First-principles data

- Cu10Sn5Te13I2 (P1), far pair: DFT-LDA (remark: doubtful: the average over energy may be far from the value at the Fermi level itself, and can even change the other way) density of states within about 0.4 eV of the Fermi level 0.344 states/eV per atom